First-principles data

formula	space group	method	result	experiment
MgCu2-type LaAl₂	-	DFT (r2SCAN)	elastic tensor component C11 147 GPa; elastic tensor component C12 31.6 GPa; elastic tensor component C44 43.0 GPa	C11 = 144 GPa
cubic LaAg₄Sn	F4̄3m, No. 216	DFT (r2SCAN)	electric field gradient (EFG) Vzz at lanthanum nuclei 0.00 ×10²¹ V/m²; electric field gradient (EFG) Vzz at silver nuclei -9.63 ×10²¹ V/m²; EFG asymmetry (Ag) 0.00; electric field gradient (EFG) Vzz at tin nuclei 0.00 ×10²¹ V/m²	-
orthorhombic Ca₂ZrS₄	Pbam, No. 55	hybrid DFT (HSE06)	calculated direct band gap 2.16 eV; calculated Eg (with SOC) 2.16 eV	-
tetragonal Cu₂AuGa	P4/mmm, No. 123	DFT (r2SCAN)	Ga 4p orbital occupancy per atom 2.7; mean energy of the filled gallium 4p states measured from the Fermi level -4.24 eV	-
monoclinic Y₅ZrSb₆	C2/m, No. 12	r2SCAN+rVV10	lightness in the CIE L*a*b* color space 70; a* (CIELAB colour) 0.00; CIELAB b* (+ yellow, − blue) 1; CIELAB chroma C* 1	-
tetragonal LuCuSb₂	P4/nmm, No. 129	DFT (r2SCAN)	plasma frequency ωp 5.17 eV; root-mean-square Fermi velocity 8.89 ×10⁵ m/s; λ × ρ0 18.8 ×10⁻¹⁶ Ω m²; lowest plasma frequency ωp 2.61 eV; ħω_p (max) 6.06 eV; resistivity scaling figure of merit ρλ for the best axis 14.4 ×10⁻¹⁶ Ω m²	-
monoclinic CaCu₃Si₂	C2/m, No. 12	DFT (r2SCAN)	real part of the relative permittivity at 633 nm -7.1; Im(ε) at 633 nm 11	-
HgCdCl4	C2/m	hybrid DFT (HSE06)	calculated direct band gap 3.80 eV; calculated Eg (with SOC) 3.60 eV; calculated lowest direct energy gap with spin–orbit effects 3.76 eV	-